Calculated properties

Cd2SnO4 [C2/m], (100) surface, 10.0 Å film; LDA; ionization potential 6.94 eV
MgCdZn$_{4}$O$_{6}$(100) surface [No. 12], 13.0 Å film; HLE16; ionization potential 6.72 eV